Cs3Sr2Cl7 in I4/mmm, tetragonal by r2SCAN+rVV10 -> computed smallest valence-to-conduction band separation at the same k-point 5.69 eV